## the gas-phase dissociative electron attachment e⁻ + TiCl2(NEt2) → TiCl2 + NEt2⁻
PBE0-D3(BJ)//ωB97X-D3(BJ) results
remark: not checked against measurements
thermochemical threshold energy at 0 K: 2.77 eV